Simulation summary

| Compound | Space group | System | Method | Result |
|---|---|---|---|---|
| LaTi2TaO8 | I-4m2 | - | SevenNet-l3i5 (machine-learned potential) | bulk modulus 155 GPa |
| ordered WSe₀.₅Te₁.₅ | P3̄m1, No. 164 | - | rVV10 | hole mass (harmonic mean over directions) 0.668 m_e; shear modulus (Hill average) 29.85 GPa; Young's modulus (Hill average) 72.79 GPa; highest zone-centre vibration of the computed cell 258.7 cm⁻¹; energy relative to the P3m1 order with 7% unlike pairs 0.993 meV/atom; Poisson's ratio (Hill average) 0.219 |
| lanthanum orthoantimonate | Cmc2₁, No. 36 | - | PBE | mean electron effective mass 0.52 electron masses |
| GaBAs₂ | R3m, No. 160 | (0001)-plane biaxial strain: +1.5% | PET-OMAD-S (machine-learned potential) | volume 18.4 Å³ per atom |